Formula, Space group, Case, Functional, Remark, Isotropic ¹⁴N hyperfine coupling a [MHz], Axial ¹⁴N hyperfine coupling b (A∥ = a + 2b) [MHz]
wurtzite AlN, P6₃mc, "pair made of interstitial N and Al-site Zr (Nᵢ–Zr(Al)), charge +1, spin 1/2, about C1 symmetry, nucleus: N with 4 Al at 1.86 to 1.91 Å, 2.79 Å from the atom with the most spin", r2SCAN on HSE06 geometries, in a test radical the isotropic part was over 25% off the all-electron value, 7.41, 1.97